compound, symmetry, system, theory, remark, result
alpha-Al2O3, R-3c, "Hf on Al's site next to N on O's site, charge 0, C1 symmetry, local vibrational mode: the only one", r2SCAN meta-GGA, "its lab check passed, but had no case like this; the structure may be metastable in r2SCAN; may lie within the host's longitudinal optical band", harmonic ¹⁴N → ¹⁵N isotope shift for the defect N atom -18.9 cm^-1
alpha-quartz SiO2, No. 154, "complex of a gallium-on-silicon substitution and a carbon-on-silicon substitution, charge 0, C1 symmetry, local vibrational mode: the 2nd highest of 2", r2SCAN meta-GGA, "its lab check passed, but had no case like this", harmonic isotopic shift Δν relative to ¹²C on ¹³C labeling of the defect's C atom -33.3 cm^-1; Δω_harm (¹⁶O → ¹⁸O at an O site 1.30 Å from the defect C) -13.1 cm^-1
Si, -, "complex of an interstitial nitrogen atom and substitutional carbon, charge 0, C1 symmetry, local vibrational mode: the highest of 5", r2SCAN meta-GGA, -, harmonic ¹⁴N → ¹⁵N isotope shift for the defect N atom -21.3 cm^-1; change in harmonic wavenumber when one silicon-28 atom 1.73 Å from the defect's nitrogen is replaced by silicon-30 -5.7 cm^-1
monoclinic ZrO2, P21/c, "Si on Zr's site, charge 0, C1 symmetry, local vibrational mode: the 2nd highest of 3", r2SCAN meta-GGA, "its lab check passed, but had no case like this; the structure may be metastable in r2SCAN", Δω_harm (²⁸Si→³⁰Si at defect Si) -4.8 cm^-1
4H-SiC, No. 186, "silicon self-interstitial, 4H polytype, charge -2, C1 symmetry, local vibrational mode: the 4th highest of 4 found about its light atoms, mostly of atoms other than the defect's Si, in a phonon gap", r2SCAN meta-GGA, "its lab check passed, but had no case like this; further local modes may be missing", Δω_harm (²⁸Si→³⁰Si at defect Si) -1.1 cm^-1
wurtzite GaN, P63mc, "Mn on Ga's site next to interstitial H, charge +1, Cs symmetry, local vibrational mode: the 4th highest of 4, mostly of atoms other than the defect's H, in a phonon gap", r2SCAN meta-GGA, "its lab check passed, but had no case like this", deuterium isotopic shift Δν in the harmonic approximation (D substituted for the defect H) -25.1 cm^-1; harmonic isotopic frequency ratio ω_H/ω_D (D substituted for the H atom of the defect) 1.055; change in harmonic vibrational frequency upon ¹⁵N labeling of one ¹⁴N located 1.02 Å from the H of the defect -10.4 cm^-1
m-HfO2, -, "complex of an interstitial nitrogen atom and an interstitial hydrogen atom, charge 0, C1 symmetry, local vibrational mode: the 2nd highest of 4, a bend or wag of H across its bond to N", r2SCAN meta-GGA, -, deuterium isotopic shift Δν in the harmonic approximation (D substituted for the defect H) -382.5 cm^-1; harmonic isotopic frequency ratio ω_H/ω_D (D substituted for the H atom of the defect) 1.355; harmonic ¹⁴N → ¹⁵N isotope shift for the defect N atom -2.4 cm^-1; Δω_harm (¹⁶O → ¹⁸O at an O site 1.48 Å from the defect N) -2.8 cm^-1
beta-Si3N4, -, "complex of a carbon-on-nitrogen substitution and a boron-on-silicon substitution, charge +2, C1 symmetry, local vibrational mode: the highest of 3, mainly a stretch of N-C", r2SCAN meta-GGA, -, harmonic isotopic shift Δν relative to ¹²C on ¹³C labeling of the defect's C atom -28.3 cm^-1; change in harmonic vibrational frequency upon ¹⁵N labeling of one ¹⁴N located 1.34 Å from the C of the defect -18.3 cm^-1